Computed values

[r2SCAN molecular dynamics] initially bare α-quartz SiO2(0001), closed by siloxane bridges, then modified (added HF: 0.7 per nm²), recoil ejection of F from the surface, kick along the outward normal to the F atom, which has 1 F-Si bond to the surface and is outermost, 1.44 nm² cell at 0 K, one trajectory after a recoil of 8.162 eV: F restoring force (t = 6.22 fs) = 5.26 eV/Å, F restoring force (t = 13.91 fs) = 4.00 eV/Å, F restoring force (t = 22.9 fs) = 2.29 eV/Å, F restoring force (t = 34.9 fs) = 1.12 eV/Å, F restoring force (t = 51.4 fs) = 0.60 eV/Å
[transition-state theory on r2SCAN+rVV10] bare Ru(0001) surface, tricarbonyl(1,3-cyclohexadiene)ruthenium adsorbed on a full inhibitor layer of bis(dimethylamino)dimethylsilane (bound by SiMe2(NMe2)2 → SiC6H17N2* + ½ H2; 1.9 per nm²), 1.57 nm² cell, gas at 10 Pa (remark: not checked against measurements; it binds more strongly between the inhibitors; with estimated vibrations): common logarithm of the fraction of sites occupied by the intact molecule at equilibrium at 250 °C, disregarding reactions = -9.3
[HSE06 on r2SCAN geometries] low-density a-InGaZnO4 (ρ = 4.75 g/cm³), O atom (bonded to 3 In and 1 Ga at 1.94 to 2.24 Å), defect-free, quenched sample 5 (remark: such values missed their lab check; a learned potential made the glass; the sign means little, as η is near 1): NQCC C_Q for ¹⁷O = 2.46 MHz
[RPBE//r2SCAN+rVV10] amorphous HfO2 with 6.7 OH per nm², after adsorbing 3.3 HF per nm², removal of one surface atom as H2O(g), 1.20 nm² cell (remark: not checked against measurements; a rebuilt layer, which a real surface needn't reach; an upper bound; one patch of a glass that a learned potential made): lowest removal energy found among the sites, with any ligands supplied by the surface = 0.36 eV
[LDA] wurtzite-structure AlN containing 4.17 at.% strontium and 4.17 at.% tin relative to total cations, stress-free, one quasi-random Al44Sr2Sn2N48 cell, uniform polarization reversal through the layered hexagonal structure (remark: the same calculation in r2SCAN+rVV10 missed its lab check; real films switch at far lower fields): homogeneous-switching coercive field from the path's steepest slope, forward = 28.7 MV/cm, Ec,int from the path's maximum slope, backward direction = 29.1 MV/cm
[r²SCAN] Si (Fd-3m), under a constant hydrostatic pressure of 8 GPa, in tension along [100], other stresses relaxed, stress and strain counted from the hydrostatic state: σ_true (tension, ε = 15%) = 24.1 GPa, σ_true (tension, ε = 17.5%) = 28.0 GPa, σ_true (tension, ε = 20%) = 31.4 GPa